Calculated properties

| crystal | system | method | shortest Fe–O bond length, q = +4 [angstrom] | shortest Fe–O bond length, q = +3 [angstrom] | shortest Fe–O bond length, q = +2 [angstrom] | shortest Fe–O bond length, q = 0 [angstrom] | shortest Fe–O bond length, q = -2 [angstrom] |
|---|---|---|---|---|---|---|---|
| quartz-type germania | Fe interstitial (Feᵢ) | DD-RSH-CAM | 1.80 | 2.00 | 2.00 | 1.88 | 1.97 |